Simulation summary

formula  system  functional  remark  result
reaction Rh(acac)(CO)2(g) + 5 O2(g) → Rh(s) + 7 CO2(g) + 7/2 H2(g)  acac: acetylacetonate  r2SCAN+rVV10//rev-vdW-DF2  this method missed its lab check, putting depositions too far uphill  electronic reaction energy -19.55 eV; reaction free energy with each gas at 1 bar (200 °C) -22.43 eV; reaction free energy with each gas at 1 bar (300 °C) -22.92 eV; reaction free energy with each gas at 1 bar (400 °C) -23.41 eV
amorphous In-Ga-Zn oxide (In:Ga:Zn = 4:1:1)  Zn atom (bonded to 4 O; 2.31 Å from the defect) at interstitial H (charge +1; as a hydroxyl; nearest metals Zn at 2.2 Å, Zn at 2.3 Å, In at 2.7 Å, In at 2.7 Å and In at 2.8 Å)  HSE06 on r2SCAN geometries  such values missed their lab check; a learned potential made the glass; includes a lasting rearrangement of the glass; the sign means little, as η is near 1  quadrupole coupling C_Q of ⁶⁷Zn -17.6 MHz
amorphous Al2SiO5 network  reaction Si-O + NH3 → Si-NH2 + H-O of one molecule with one Si-O bond, one typical site, d(Si–O) = 1.57 Å, ∠Si–O–Al = 162°, attacked Si coordination 4 O, leaving O coordination 1 Si + 1 Al  r2SCAN on r2SCAN+rVV10 geometries  barely checked against measurements; a learned potential made the glass; other bonds change too; probably about 0.2 eV too low, to judge by coupled cluster on molecules; the search is unsure in glasses with a metal; the attacked bond doesn't fully break  transition-state energy (relative to the free gas and the empty glass) 2.30 eV
amorphous indium gallium zinc oxide with an atomic ratio of In:Ga:Zn = 2:1:1  O atom (bonded to 4 In at 2.10 to 2.30 Å), defect-free, melt-quenched sample 7  LAK on r2SCAN geometries  such values missed their lab check; a learned potential made the glass  quadrupole coupling C_Q of ¹⁷O -2.29 MHz